We ran an optimally tuned hybrid with spin-orbit coupling on monoclinic CaY2HfSe6 (C2/m) and found that its theoretical band gap is 2.41 eV.